Calculated properties

[HSE06] C10H20Cl3NbO2 (P-1, triclinic): calculated bandgap energy = 3.38 eV
[r2SCAN] MgPtAu2O4 (P2/m, monoclinic): slope of Eg versus pressure = -5.3 meV/GPa, calculated slope of Eg versus the natural logarithm of volume = 0.76 eV, calculated V(∂Eg^dir/∂V) = -1.40 eV, bulk modulus −V(∂P/∂V) = 143 GPa
[r²SCAN+rVV10] K2TbScTe4 (P2/m, monoclinic) (remark: 4f levels left out): E_hull = 9 meV atom⁻¹, ρ = 4.90 g cm⁻³, formation enthalpy with spin-orbit coupling = -1.552 eV atom⁻¹
[r2SCAN] Y5Ni2Al (I4/mcm, tetragonal): worst-axis resistivity scaling figure of merit ρ0 × λ = 26.8 ×10⁻¹⁶ Ω m², spin polarization P of the electric current = -9 %
[r2SCAN] AgHf2TeO8 (Cmmm, orthorhombic): spacing between the uppermost valence band and the next one of like spin = 0.05 eV
[r2SCAN] Rb3Sr3IrO8 (R-3m, rhombohedral): 4p orbital population per Rb atom (occupied states) = 5.9, occupied Rb 4p band centre relative to EF = -10.19 eV, 5d orbital population per Ir atom (occupied states) = 5.9, occupied Ir 5d band centre relative to EF = -5.36 eV, 2p orbital population per O atom (occupied states) = 5.1, occupied O 2p band centre relative to EF = -1.93 eV
[HSE06] Sr2AgGaN (P21/m, monoclinic): calculated bandgap energy = 0.00 eV
[r2SCAN] MgHf4Zn (P4/mmm, tetragonal): reflectance at a wavelength of 450 nm = 52 %, reflectance at a wavelength of 550 nm = 54 %, reflectance at a wavelength of 633 nm = 56 %, reflectance at a wavelength of 650 nm = 57 %